First-principles data

Task: estimate the LDA result for Sc5Ru4Au (110) in P4/mmm, #123 (9.1 Å thin film) (remark: doubtful: it includes the strain energy of another functional's geometry).
Answer: specific surface energy 2.11 J/m^2

Q: What does PBEsol give for TiIrGe (11-20) in P-6m2, #187 (10.6 Å thin film)?
A: The specific surface energy is 2.24 J/m^2.

Q: What does HSE06 give for the (10-10) surface of CaCu2Si in P63/mmc (3.5 Å film) (remark: doubtful: it includes the strain energy of another functional's geometry)?
A: The specific surface energy is 1.28 J/m^2.

Task: estimate the PBEsol result for RhSn4 (001) in I41/acd, #142 (5.8 Å thin film).
Answer: specific surface energy 0.58 J/m^2

Task: estimate the r2SCAN result for the (11-20) surface of BaTiF6 in R-3m (7.4 Å film).
Answer: specific surface energy 0.24 J/m^2

Q: What does PBEsol give for Lu5Ir2 (001) in C2/c, #15 (10.4 Å thin film)?
A: The specific surface energy is 1.44 J/m^2.

Task: estimate the HSE06 result for the (010) surface of ZrNiGe in Pnma (5.8 Å film) (remark: doubtful: it includes the strain energy of another functional's geometry).
Answer: specific surface energy 2.31 J/m^2

Q: What does SCAN+rVV10 give for Y6Al2N (111) in Fm-3m, #225 (21.9 Å thin film) (remark: doubtful: it includes the strain energy of another functional's geometry)?
A: The specific surface energy is 1.20 J/m^2.